Relaxed structures from a DFT study of Zr at the coincidence interface of Ir(111) with β-Si3N4(0001)

They can include metastable forms and reference structures, such as a clean host or a free molecule. Learned potentials proposed many of the starting structures, and made any amorphous part.

A periodic cell (Ir124N96Si72Zr), relaxed in r2SCAN with the first 67 atoms held:
293
Lattice="13.5935 0 0 -6.7967 11.7723 0 -0.6622 -0.2067 22.9038" pbc="T T T"
Ir -0.175 1.789 1.442
Ir 5.171 1.795 1.435
Ir 10.735 1.868 1.389
Ir 0.954 4.197 1.37
Ir -2.969 6.338 1.383
Ir -3.002 11.196 1.44
Ir -0.253 11.193 1.434
Ir 9.219 4.051 1.47
Ir 7.773 6.46 1.53
Ir -0.32 6.565 1.455
Ir 2.485 6.605 1.521
Ir 5.256 11.116 1.526
Ir -1.621 4.132 1.635
Ir 3.691 4.161 1.587
Ir 6.486 4.155 1.584
Ir -4.312 8.729 1.578
Ir 1.13 8.877 1.57
Ir 3.842 8.855 1.643
Ir -5.702 11.151 1.582
Ir 2.544 11.29 1.57
Ir 2.469 1.737 1.694
Ir 7.839 1.787 1.68
Ir 5.148 6.513 1.658
Ir 6.515 8.815 1.656
Ir -1.596 8.893 1.679
Si 2.797 -0.15 20.997
N 4.523 0.003 20.964
N 11.264 1.145 21
N 2.027 1.412 20.97
N 6.979 1.462 20.963
Si 5.244 1.575 20.997
N 0.154 5.288 21.009
N 8.917 5.367 21.014
N -2.249 8.92 20.965
N 1.953 9.21 21.017
N 6.962 9.413 21.047
Si -1.275 10.36 20.984
Si -1.239 2.528 21.108
Si 9.57 3.732 21.108
N 4.636 4.958 21.062
Si -1.589 5.54 21.111
Si 5.614 6.447 21.135
Si 2.742 7.613 21.112
Si 5.185 9.518 21.121
N -2.284 3.933 21.216
N 4.514 7.858 21.194
N 8.872 -0.081 22.366
Si 10.645 0.282 22.378
Si 7.887 1.444 22.43
Si 1.595 2.211 22.436
N 4.719 2.359 22.413
N 2.426 3.825 22.381
Si 4.23 4.003 22.446
Si 1.222 5.179 22.379
Si 8.481 6.345 22.387
N 6.786 6.453 22.375
N 2.162 6.594 22.355
N -4.546 8.063 22.375
Si -2.733 8.147 22.429
Si -5.604 9.538 22.435
Si 1.342 10.043 22.408
N -0.333 10.408 22.403
N 4.593 10.528 22.363
N -4.419 10.777 22.409
N -0.151 2.511 22.5
N 9.013 2.805 22.5
N -2.12 6.487 22.5
Ir 11.982 1.026 3.634
Ir 1.074 5.692 3.633
Ir 9.275 5.685 3.647
Ir 3.862 0.969 3.742
Ir 6.5 0.968 3.744
Ir -4.331 10.392 3.743
Ir 1.11 10.446 3.738
Ir -1.622 10.466 3.74
Ir 1.073 0.987 3.797
Ir 9.279 1.032 3.816
Ir -0.269 3.341 3.802
Ir 2.428 3.341 3.823
Ir 5.156 3.338 3.759
Ir 7.908 3.365 3.789
Ir 10.617 3.363 3.806
Ir -1.615 5.697 3.783
Ir 3.775 5.707 3.778
Ir 6.529 5.684 3.787
Ir -2.969 8.032 3.808
Ir -0.25 8.047 3.768
Ir 7.907 8.029 3.768
Ir 2.439 8.082 3.78
Ir 5.171 8.061 3.821
Ir 6.551 10.419 3.805
Ir 3.841 10.459 3.763
Ir -0.283 0.202 6.018
Ir 2.436 0.212 5.975
Ir 5.171 0.217 5.994
Ir 7.912 0.224 5.952
Ir 10.629 0.205 6.002
Ir -1.618 2.544 5.972
Ir 1.081 2.556 6.006
Ir 3.809 2.555 5.975
Ir 6.538 2.568 5.966
Ir 9.268 2.583 6.015
Ir -2.988 4.931 5.984
Ir -0.244 4.92 5.969
Ir 2.45 4.925 5.965
Ir 5.149 4.904 5.967
Ir 7.886 4.934 5.989
Ir -4.362 7.263 5.95
Ir -1.607 7.26 5.956
Ir 1.122 7.272 5.971
Ir 3.799 7.272 6.006
Ir 6.526 7.262 6.013
Ir -5.694 9.623 5.979
Ir -2.991 9.623 5.955
Ir -0.26 9.636 5.954
Ir 2.459 9.629 5.96
Ir 5.177 9.63 6.025
Ir -0.247 6.488 8.132
Ir -1.625 8.822 8.117
Ir 1.099 8.838 8.139
Ir -2.983 11.18 8.129
Ir 2.474 1.753 8.224
Ir 5.198 1.783 8.18
Ir 7.942 1.793 8.203
Ir 10.61 1.777 8.244
Ir -1.609 4.143 8.162
Ir 1.09 4.143 8.194
Ir 3.802 4.13 8.175
Ir 6.546 4.121 8.188
Ir 9.264 4.144 8.222
Ir -3.043 6.531 8.188
Ir 5.154 6.453 8.179
Ir 7.906 6.515 8.25
Ir -4.346 8.825 8.227
Ir 3.792 8.828 8.196
Ir 6.518 8.838 8.224
Ir -5.711 11.212 8.22
Ir 2.474 11.208 8.172
Ir -0.172 11.26 8.156
Ir -0.278 1.756 8.259
Ir 2.42 6.484 8.337
Ir 5.163 11.168 8.324
Ir -1.491 10.413 10.168
Ir 2.452 3.338 10.329
Ir -1.663 5.855 10.252
Ir -0.29 8.027 10.29
Ir 5.094 7.96 10.331
Ir -4.336 10.448 10.347
Ir 3.914 0.916 10.397
Ir 11.944 0.926 10.435
Ir 6.713 0.97 10.381
Ir -0.23 3.26 10.412
Ir 5.221 3.278 10.406
Ir 7.964 3.393 10.408
Ir 10.676 3.467 10.396
Ir 6.527 5.687 10.395
Ir 1.151 10.393 10.356
Ir 1.196 1.051 10.5
Ir 3.812 5.55 10.471
Ir 9.215 5.804 10.489
Ir 7.852 8.105 10.469
Ir 6.583 10.413 10.499
Ir 0.971 5.621 10.565
Ir 2.314 7.984 10.641
Ir -2.936 8.213 10.595
Ir 3.808 10.324 10.639
Zr 9.37 0.951 11.208
N 2.16 9.636 11.962
Si 5.21 1.841 12.395
N 7.005 9.32 12.372
Si 5.247 9.518 12.435
Si -1.436 10.388 12.43
N 4.347 0.206 12.492
N 1.711 1.231 12.495
N 11.305 1.167 12.475
N 6.855 1.335 12.502
Si -1.25 2.581 12.461
Si 9.346 3.809 12.454
N -2.424 3.904 12.503
N 0.145 5.407 12.52
Si -1.575 5.539 12.497
N 8.978 5.454 12.53
Si 5.784 6.301 12.477
Si 3.223 6.894 12.495
N 4.778 7.816 12.473
N -2.342 8.907 12.496
Si -4.183 11.551 12.451
N 4.251 5.397 12.649
N 9.06 0.077 13.571
Si 1.523 10.198 13.614
N -0.252 10.328 13.745
Si 10.867 0.202 13.825
Si 7.905 1.461 13.831
Si 1.441 2.287 13.804
N 2.189 3.902 13.77
N -4.575 7.879 13.845
Si -5.588 9.298 13.814
N -0.285 2.543 13.906
N 4.729 2.636 13.871
N 8.926 2.894 13.886
Si 3.906 4.18 13.882
Si 1.153 5.337 13.866
Si 8.38 6.268 13.884
N -2.094 6.422 13.91
N 2.233 6.748 13.901
Si -2.826 8.024 13.854
N 4.769 10.371 13.882
N -4.567 10.692 13.908
N 6.629 6.325 13.96
N 2.006 9.333 15.125
N 4.511 0.019 15.214
N 4.505 7.859 15.25
Si -1.239 10.333 15.236
N 11.305 1.049 15.288
N 1.989 1.449 15.269
N 6.974 1.45 15.296
Si 5.207 1.662 15.268
Si -1.27 2.508 15.322
Si 9.518 3.756 15.313
N -2.315 3.931 15.295
N 4.478 5.002 15.333
N 0.179 5.382 15.322
N 8.832 5.375 15.332
Si -1.587 5.555 15.328
Si 5.551 6.41 15.335
Si 2.73 7.696 15.257
N -2.271 8.893 15.288
N 6.997 9.295 15.276
Si 5.246 9.474 15.305
Si -4.064 11.604 15.286
N 9.038 0.012 16.645
Si 1.523 10.162 16.631
Si 10.805 0.187 16.718
Si 7.992 1.449 16.713
Si 1.514 2.322 16.709
N -0.26 2.485 16.748
N 4.737 2.514 16.721
N 9.023 2.891 16.75
N 2.234 3.95 16.726
Si 1.193 5.393 16.731
Si 8.318 6.239 16.748
N 2.209 6.86 16.715
N -4.555 7.861 16.737
Si -2.788 8.046 16.722
Si -5.6 9.293 16.718
N -0.24 10.322 16.668
N 4.741 10.343 16.736
N -4.571 10.745 16.721
Si 3.997 4.131 16.755
N -2.061 6.425 16.764
N 6.545 6.409 16.768
N 4.514 0.008 18.114
N 2.003 1.45 18.144
N 7.006 1.46 18.146
Si 5.23 1.632 18.146
N -2.267 8.895 18.149
N 2.011 9.301 18.101
Si -1.235 10.344 18.121
Si -4.054 11.598 18.147
N 11.317 1.046 18.152
Si -1.246 2.497 18.193
Si 9.54 3.751 18.194
N -2.288 3.933 18.215
N 4.523 4.982 18.192
N 0.203 5.399 18.17
N 8.798 5.361 18.179
Si -1.565 5.556 18.2
Si 5.555 6.431 18.21
Si 2.742 7.68 18.167
N 4.507 7.861 18.195
N 6.995 9.317 18.165
Si 5.225 9.48 18.189
N 9.05 0.002 19.605
Si 10.815 0.195 19.59
Si 8.011 1.448 19.576
Si 1.519 2.32 19.583
N -0.254 2.483 19.634
N 4.744 2.498 19.582
N 9.039 2.897 19.635
N 2.252 3.945 19.643
Si 4.033 4.121 19.627
Si 1.2 5.381 19.598
Si 8.318 6.233 19.609
N -2.049 6.416 19.641
N 6.558 6.433 19.634
N 2.245 6.812 19.603
N -4.561 7.861 19.637
Si -2.787 8.035 19.581
Si -5.607 9.314 19.608
Si 1.521 10.143 19.566
N -0.237 10.333 19.553
N 4.725 10.346 19.617
N -4.556 10.739 19.579

A periodic cell (Ir125N96Si72Zr), relaxed in r2SCAN with the first 67 atoms held:
294
Lattice="13.5935 0 0 -6.7967 11.7723 0 -0.6622 -0.2067 22.9038" pbc="T T T"
Ir -0.175 1.789 1.442
Ir 5.171 1.795 1.435
Ir 10.735 1.868 1.389
Ir 0.954 4.197 1.37
Ir -2.969 6.338 1.383
Ir -3.002 11.196 1.44
Ir -0.253 11.193 1.434
Ir 9.219 4.051 1.47
Ir 7.773 6.46 1.53
Ir -0.32 6.565 1.455
Ir 2.485 6.605 1.521
Ir 5.256 11.116 1.526
Ir -1.621 4.132 1.635
Ir 3.691 4.161 1.587
Ir 6.486 4.155 1.584
Ir -4.312 8.729 1.578
Ir 1.13 8.877 1.57
Ir 3.842 8.855 1.643
Ir -5.702 11.151 1.582
Ir 2.544 11.29 1.57
Ir 2.469 1.737 1.694
Ir 7.839 1.787 1.68
Ir 5.148 6.513 1.658
Ir 6.515 8.815 1.656
Ir -1.596 8.893 1.679
Si 2.797 -0.15 20.997
N 4.523 0.003 20.964
N 11.264 1.145 21
N 2.027 1.412 20.97
N 6.979 1.462 20.963
Si 5.244 1.575 20.997
N 0.154 5.288 21.009
N 8.917 5.367 21.014
N -2.249 8.92 20.965
N 1.953 9.21 21.017
N 6.962 9.413 21.047
Si -1.275 10.36 20.984
Si -1.239 2.528 21.108
Si 9.57 3.732 21.108
N 4.636 4.958 21.062
Si -1.589 5.54 21.111
Si 5.614 6.447 21.135
Si 2.742 7.613 21.112
Si 5.185 9.518 21.121
N -2.284 3.933 21.216
N 4.514 7.858 21.194
N 8.872 -0.081 22.366
Si 10.645 0.282 22.378
Si 7.887 1.444 22.43
Si 1.595 2.211 22.436
N 4.719 2.359 22.413
N 2.426 3.825 22.381
Si 4.23 4.003 22.446
Si 1.222 5.179 22.379
Si 8.481 6.345 22.387
N 6.786 6.453 22.375
N 2.162 6.594 22.355
N -4.546 8.063 22.375
Si -2.733 8.147 22.429
Si -5.604 9.538 22.435
Si 1.342 10.043 22.408
N -0.333 10.408 22.403
N 4.593 10.528 22.363
N -4.419 10.777 22.409
N -0.151 2.511 22.5
N 9.013 2.805 22.5
N -2.12 6.487 22.5
Ir 11.986 1.023 3.636
Ir 1.075 5.689 3.632
Ir 9.281 5.683 3.642
Ir 3.864 0.967 3.736
Ir 6.501 0.97 3.744
Ir 5.148 3.341 3.749
Ir -4.326 10.391 3.737
Ir 1.114 10.441 3.739
Ir -1.618 10.468 3.732
Ir 1.077 0.987 3.801
Ir 9.286 1.029 3.807
Ir -0.254 3.34 3.783
Ir 2.428 3.338 3.827
Ir 7.913 3.363 3.784
Ir 10.629 3.359 3.807
Ir -1.609 5.693 3.782
Ir 3.777 5.71 3.782
Ir 6.53 5.678 3.785
Ir -2.962 8.03 3.801
Ir -0.246 8.044 3.767
Ir 7.909 8.029 3.762
Ir 2.44 8.074 3.77
Ir 5.17 8.063 3.823
Ir 6.554 10.42 3.806
Ir 3.841 10.453 3.759
Ir 7.91 0.219 5.93
Ir -4.351 7.259 5.931
Ir -2.984 9.622 5.944
Ir -0.258 9.629 5.942
Ir -0.274 0.195 6.02
Ir 2.44 0.206 5.98
Ir 5.173 0.213 5.984
Ir 10.64 0.193 5.99
Ir -1.615 2.535 5.977
Ir 1.083 2.547 6.016
Ir 3.819 2.554 5.962
Ir 6.551 2.562 5.966
Ir 9.269 2.58 5.993
Ir -2.982 4.928 5.976
Ir -0.239 4.907 5.968
Ir 2.453 4.926 5.964
Ir 5.153 4.899 5.97
Ir 7.892 4.932 5.983
Ir -1.601 7.254 5.95
Ir 1.131 7.271 5.971
Ir 3.805 7.274 6.007
Ir 6.532 7.252 5.989
Ir -5.69 9.625 5.978
Ir 2.464 9.632 5.97
Ir 5.187 9.627 6.02
Ir -0.242 6.482 8.129
Ir -1.618 8.814 8.109
Ir 1.099 8.834 8.136
Ir -2.97 11.172 8.125
Ir -0.181 11.245 8.142
Ir 2.498 1.747 8.207
Ir 5.199 1.78 8.166
Ir 7.922 1.786 8.173
Ir 10.643 1.792 8.199
Ir -1.601 4.134 8.152
Ir 1.101 4.136 8.196
Ir 3.803 4.125 8.172
Ir 6.546 4.123 8.18
Ir 9.272 4.14 8.207
Ir -3.025 6.519 8.182
Ir 5.159 6.456 8.183
Ir 7.913 6.48 8.188
Ir -4.328 8.825 8.177
Ir 3.803 8.826 8.193
Ir 6.522 8.812 8.205
Ir -5.704 11.198 8.229
Ir 2.486 11.197 8.153
Ir -0.263 1.742 8.259
Ir 2.425 6.48 8.344
Ir 5.18 11.152 8.342
Ir -1.657 5.811 10.239
Ir -1.484 10.4 10.165
Ir 9.303 0.99 10.316
Ir 2.458 3.322 10.323
Ir -0.277 8.018 10.281
Ir 7.944 8.043 10.321
Ir 1.156 10.385 10.349
Ir 3.926 0.909 10.389
Ir 6.714 0.983 10.422
Ir -0.229 3.272 10.412
Ir 5.214 3.28 10.399
Ir 7.959 3.354 10.414
Ir 10.688 3.399 10.422
Ir 6.546 5.689 10.391
Ir 5.124 7.995 10.351
Ir -4.33 10.415 10.363
Ir 11.926 0.914 10.538
Ir 1.155 1.038 10.543
Ir 3.819 5.549 10.463
Ir 9.219 5.775 10.472
Ir 0.98 5.617 10.585
Ir 2.318 7.998 10.647
Ir -2.925 8.196 10.572
Ir 6.603 10.336 10.569
Ir 3.782 10.349 10.683
N 2.142 9.655 11.986
Si 5.178 1.869 12.392
Si 9.323 3.779 12.43
Si -1.411 10.378 12.421
Si -4.076 11.517 12.419
N 4.385 0.203 12.514
N 6.801 1.366 12.497
Si -1.224 2.687 12.458
N -2.443 3.913 12.534
N 0.12 5.411 12.546
N 8.976 5.438 12.527
Si -1.599 5.562 12.489
Si 5.778 6.303 12.46
Si 3.204 6.879 12.479
N 4.753 7.81 12.51
N -2.374 8.938 12.504
Si 5.066 9.508 12.476
N 11.607 1.1 12.632
N 1.724 1.196 12.594
N 4.253 5.397 12.645
N 6.807 9.667 12.625
Zr -0.091 0.059 12.898
Si 1.51 10.216 13.637
N 8.995 0.07 13.704
Si 7.902 1.459 13.776
N 2.205 3.955 13.787
N -4.607 7.884 13.818
Si -2.841 8.039 13.845
N -0.262 10.322 13.755
Si 10.704 0.278 13.864
Si 1.536 2.367 13.866
N -0.223 2.464 13.927
N 4.682 2.641 13.879
N 8.939 2.88 13.875
Si 3.926 4.211 13.889
Si 1.139 5.379 13.873
Si 8.369 6.251 13.867
N -2.112 6.441 13.911
N 2.231 6.762 13.903
Si -5.633 9.266 13.869
N 4.715 10.462 13.937
N -4.698 10.759 13.911
N 6.62 6.349 13.953
N 1.997 9.332 15.14
N 4.495 0.021 15.213
Si -1.249 10.336 15.236
N 11.284 1.08 15.318
N 2.005 1.469 15.304
N 6.963 1.471 15.271
Si 5.207 1.672 15.263
Si -1.271 2.519 15.346
Si 9.512 3.753 15.293
N -2.304 3.939 15.282
N 4.485 5.021 15.341
N 0.173 5.39 15.329
N 8.827 5.378 15.325
Si -1.594 5.572 15.326
Si 5.549 6.434 15.334
Si 2.716 7.707 15.263
N 4.493 7.883 15.258
N -2.307 8.911 15.286
N 6.966 9.316 15.322
Si 5.206 9.498 15.343
Si -4.064 11.618 15.31
Si 1.516 10.169 16.64
N 9.026 0.021 16.672
Si 10.782 0.207 16.747
Si 7.977 1.46 16.694
Si 1.516 2.34 16.744
N 4.73 2.519 16.719
N 9.021 2.897 16.738
N 2.233 3.961 16.731
Si 1.19 5.404 16.739
Si 8.312 6.24 16.744
N 2.207 6.864 16.718
N -4.567 7.868 16.729
Si -2.8 8.054 16.724
N -0.25 10.324 16.667
N -4.586 10.754 16.729
N -0.257 2.489 16.762
Si 4.002 4.141 16.759
N -2.068 6.435 16.763
N 6.541 6.424 16.766
Si -5.611 9.298 16.75
N 4.726 10.365 16.767
N 4.51 0.014 18.113
N 7.001 1.47 18.138
Si 5.228 1.64 18.145
N -2.276 8.901 18.148
N 2.005 9.303 18.105
Si -1.24 10.348 18.123
N 11.312 1.058 18.17
N 2.002 1.455 18.159
Si -1.252 2.505 18.208
Si 9.533 3.753 18.188
N -2.292 3.939 18.208
N 4.524 4.987 18.195
N 0.198 5.403 18.172
N 8.794 5.365 18.173
Si -1.57 5.563 18.2
Si 5.553 6.437 18.212
Si 2.737 7.685 18.171
N 4.504 7.867 18.196
N 6.987 9.323 18.184
Si 5.217 9.486 18.207
Si -4.054 11.604 18.159
N 9.045 0.004 19.608
Si 10.807 0.199 19.601
Si 8.007 1.452 19.572
Si 1.519 2.327 19.596
N -0.254 2.489 19.637
N 4.742 2.5 19.581
N 9.037 2.901 19.629
N 2.251 3.95 19.642
Si 4.033 4.123 19.631
Si 1.198 5.384 19.602
Si 8.318 6.232 19.61
N -2.051 6.419 19.64
N 6.558 6.435 19.633
N 2.244 6.814 19.602
N -4.562 7.862 19.634
Si -2.788 8.037 19.584
Si -5.607 9.313 19.62
Si 1.518 10.145 19.571
N -0.241 10.334 19.551
N 4.719 10.351 19.626
N -4.556 10.739 19.58

A periodic cell (Ir124N96Si72Zr), relaxed in r2SCAN with the first 67 atoms held:
293
Lattice="13.5935 0 0 -6.7967 11.7723 0 -0.6622 -0.2067 22.9038" pbc="T T T"
Ir -0.175 1.789 1.442
Ir 5.171 1.795 1.435
Ir 10.735 1.868 1.389
Ir 0.954 4.197 1.37
Ir -2.969 6.338 1.383
Ir -3.002 11.196 1.44
Ir -0.253 11.193 1.434
Ir 9.219 4.051 1.47
Ir 7.773 6.46 1.53
Ir -0.32 6.565 1.455
Ir 2.485 6.605 1.521
Ir 5.256 11.116 1.526
Ir -1.621 4.132 1.635
Ir 3.691 4.161 1.587
Ir 6.486 4.155 1.584
Ir -4.312 8.729 1.578
Ir 1.13 8.877 1.57
Ir 3.842 8.855 1.643
Ir -5.702 11.151 1.582
Ir 2.544 11.29 1.57
Ir 2.469 1.737 1.694
Ir 7.839 1.787 1.68
Ir 5.148 6.513 1.658
Ir 6.515 8.815 1.656
Ir -1.596 8.893 1.679
Si 2.797 -0.15 20.997
N 4.523 0.003 20.964
N 11.264 1.145 21
N 2.027 1.412 20.97
N 6.979 1.462 20.963
Si 5.244 1.575 20.997
N 0.154 5.288 21.009
N 8.917 5.367 21.014
N -2.249 8.92 20.965
N 1.953 9.21 21.017
N 6.962 9.413 21.047
Si -1.275 10.36 20.984
Si -1.239 2.528 21.108
Si 9.57 3.732 21.108
N 4.636 4.958 21.062
Si -1.589 5.54 21.111
Si 5.614 6.447 21.135
Si 2.742 7.613 21.112
Si 5.185 9.518 21.121
N -2.284 3.933 21.216
N 4.514 7.858 21.194
N 8.872 -0.081 22.366
Si 10.645 0.282 22.378
Si 7.887 1.444 22.43
Si 1.595 2.211 22.436
N 4.719 2.359 22.413
N 2.426 3.825 22.381
Si 4.23 4.003 22.446
Si 1.222 5.179 22.379
Si 8.481 6.345 22.387
N 6.786 6.453 22.375
N 2.162 6.594 22.355
N -4.546 8.063 22.375
Si -2.733 8.147 22.429
Si -5.604 9.538 22.435
Si 1.342 10.043 22.408
N -0.333 10.408 22.403
N 4.593 10.528 22.363
N -4.419 10.777 22.409
N -0.151 2.511 22.5
N 9.013 2.805 22.5
N -2.12 6.487 22.5
Ir 11.979 1.029 3.638
Ir 1.069 5.694 3.632
Ir 9.271 5.686 3.643
Ir 3.861 0.972 3.738
Ir 6.494 0.974 3.739
Ir 5.142 3.346 3.748
Ir -4.333 10.394 3.74
Ir 1.104 10.446 3.737
Ir -1.63 10.467 3.736
Ir 1.069 0.994 3.795
Ir 9.273 1.035 3.806
Ir -0.263 3.346 3.785
Ir 2.423 3.343 3.829
Ir 7.896 3.369 3.784
Ir 10.617 3.366 3.81
Ir -1.618 5.701 3.783
Ir 3.771 5.71 3.783
Ir 6.525 5.686 3.788
Ir -2.974 8.034 3.812
Ir -0.256 8.045 3.769
Ir 7.903 8.026 3.762
Ir 2.433 8.076 3.766
Ir 5.165 8.062 3.823
Ir 6.548 10.422 3.801
Ir 3.837 10.457 3.76
Ir 7.899 0.227 5.934
Ir -0.264 9.637 5.93
Ir -0.29 0.21 6
Ir 2.432 0.21 5.972
Ir 5.16 0.214 5.987
Ir 10.623 0.204 5.986
Ir -1.632 2.544 5.968
Ir 1.072 2.557 6.007
Ir 3.803 2.557 5.977
Ir 6.539 2.566 5.969
Ir 9.257 2.586 5.998
Ir -3.002 4.929 5.97
Ir -0.252 4.918 5.968
Ir 2.444 4.933 5.968
Ir 5.146 4.902 5.973
Ir 7.878 4.938 5.99
Ir -4.372 7.273 5.957
Ir -1.621 7.266 5.966
Ir 1.114 7.279 5.97
Ir 3.791 7.282 6.006
Ir 6.52 7.266 6.013
Ir -5.712 9.631 5.959
Ir -2.999 9.624 5.962
Ir 2.45 9.639 5.959
Ir 5.171 9.634 6.015
Ir -1.62 4.145 8.149
Ir -0.264 6.494 8.137
Ir 1.08 8.849 8.124
Ir -2.988 11.173 8.135
Ir -0.196 11.246 8.131
Ir -0.283 1.756 8.246
Ir 2.461 1.753 8.228
Ir 5.182 1.785 8.171
Ir 7.908 1.791 8.178
Ir 10.639 1.798 8.219
Ir 1.084 4.149 8.198
Ir 3.788 4.137 8.181
Ir 6.53 4.13 8.185
Ir 9.252 4.151 8.221
Ir -3.048 6.507 8.164
Ir 5.142 6.466 8.181
Ir -4.357 8.825 8.214
Ir -1.657 8.82 8.158
Ir 3.778 8.839 8.186
Ir 6.501 8.847 8.218
Ir -5.736 11.213 8.197
Ir 2.466 11.2 8.151
Ir 2.409 6.487 8.341
Ir 7.894 6.526 8.262
Ir 5.163 11.169 8.321
Ir -1.674 5.829 10.24
Ir -1.498 10.445 10.184
Ir 9.289 0.996 10.322
Ir 2.446 3.337 10.33
Ir -0.249 8.017 10.269
Ir 5.037 7.991 10.334
Ir -4.335 10.497 10.316
Ir 3.917 0.92 10.39
Ir 6.714 0.988 10.433
Ir -0.239 3.261 10.412
Ir 5.202 3.28 10.408
Ir 7.92 3.329 10.43
Ir 10.672 3.426 10.42
Ir 6.516 5.686 10.382
Ir 1.14 10.367 10.358
Ir 11.893 0.94 10.482
Ir 1.154 1.064 10.509
Ir 3.8 5.55 10.479
Ir 9.175 5.771 10.48
Ir 7.784 8.093 10.473
Ir 6.574 10.421 10.483
Ir 0.957 5.631 10.579
Ir 2.326 7.997 10.661
Ir 3.785 10.362 10.665
Zr -2.997 8.188 10.876
N 2.169 9.663 11.969
Si 5.184 1.85 12.416
N 7.015 9.294 12.352
Si 5.25 9.525 12.436
Si -4.193 11.557 12.45
N 4.332 0.225 12.499
N 11.59 1.104 12.508
N 1.701 1.242 12.501
N 6.816 1.344 12.508
Si -1.167 2.593 12.499
Si 9.387 3.762 12.454
N -2.389 3.886 12.511
N 0.152 5.43 12.529
N 8.985 5.415 12.519
Si -1.568 5.545 12.507
Si 5.792 6.315 12.47
Si 3.229 6.902 12.513
N 4.779 7.825 12.47
Si -1.404 10.436 12.47
N 4.262 5.408 12.649
N -2.314 8.991 12.669
N 9.093 0.059 13.684
Si 1.566 10.234 13.655
Si 10.876 0.223 13.78
Si 7.964 1.424 13.777
Si 1.471 2.305 13.822
N 2.21 3.918 13.771
N -4.54 7.871 13.809
Si -5.579 9.295 13.806
N -0.211 10.365 13.776
N 4.723 2.649 13.884
N 8.958 2.878 13.879
Si 3.92 4.196 13.889
Si 1.16 5.342 13.878
Si 8.398 6.25 13.874
N -2.082 6.431 13.935
N 2.243 6.75 13.914
N 4.772 10.365 13.877
N -4.57 10.697 13.908
N -0.229 2.628 13.954
N 6.646 6.335 13.95
Si -2.787 8.048 13.969
N 4.528 0.024 15.214
N 2.022 9.322 15.15
N 11.335 1.055 15.275
N 2.011 1.452 15.277
N 7.002 1.453 15.265
Si 5.242 1.669 15.264
Si -1.251 2.513 15.334
Si 9.527 3.744 15.305
N -2.305 3.932 15.304
N 4.496 5.01 15.337
N 0.19 5.393 15.335
N 8.843 5.371 15.327
Si -1.576 5.55 15.348
Si 5.567 6.416 15.332
Si 2.742 7.696 15.272
N 4.52 7.856 15.251
N 7.011 9.283 15.268
Si 5.253 9.477 15.296
Si -1.208 10.351 15.26
Si -4.049 11.606 15.287
N -2.243 8.906 15.374
Si 1.547 10.167 16.646
N 9.057 0.013 16.67
Si 10.821 0.195 16.701
Si 8.002 1.444 16.695
Si 1.526 2.324 16.715
N 4.757 2.516 16.719
N 9.032 2.89 16.747
N 2.248 3.95 16.729
Si 1.206 5.393 16.74
Si 8.329 6.235 16.745
N 2.224 6.855 16.727
N -4.542 7.859 16.734
Si -5.59 9.293 16.715
N -0.217 10.333 16.692
N 4.756 10.345 16.73
N -4.563 10.745 16.72
N -0.244 2.489 16.763
Si 4.013 4.131 16.754
N -2.054 6.42 16.784
N 6.558 6.409 16.767
Si -2.775 8.042 16.772
N 4.521 0.009 18.117
N 11.328 1.045 18.15
N 2.012 1.45 18.149
N 7.015 1.46 18.138
Si 5.242 1.633 18.143
N 2.023 9.299 18.114
Si -1.223 10.349 18.133
Si -4.046 11.598 18.149
Si -1.238 2.492 18.199
Si 9.546 3.746 18.192
N -2.281 3.928 18.223
N 4.533 4.982 18.193
N 0.211 5.396 18.177
N 8.805 5.359 18.178
Si -1.558 5.548 18.211
Si 5.563 6.431 18.208
Si 2.752 7.679 18.174
N 4.517 7.861 18.196
N -2.257 8.898 18.181
N 7.003 9.316 18.161
Si 5.233 9.483 18.184
N 9.054 0.003 19.613
Si 10.818 0.196 19.585
Si 8.014 1.448 19.572
Si 1.523 2.321 19.584
N -0.249 2.482 19.641
N 4.75 2.497 19.581
N 9.041 2.897 19.635
N 2.257 3.945 19.646
Si 4.039 4.12 19.625
Si 1.206 5.38 19.602
Si 8.32 6.23 19.607
N -2.048 6.413 19.647
N 6.562 6.432 19.636
N 2.252 6.809 19.608
N -4.558 7.859 19.64
Si -2.785 8.03 19.594
Si -5.605 9.313 19.607
Si 1.528 10.146 19.57
N -0.23 10.337 19.564
N 4.73 10.347 19.615
N -4.553 10.739 19.58
